First-principles data

We ran vdW-DF2 on InAlMo₂O₈ in P3̄m1, No. 164 and found that its lowest optical phonon at the zone centre (negative if imaginary) is -35.41 cm⁻¹.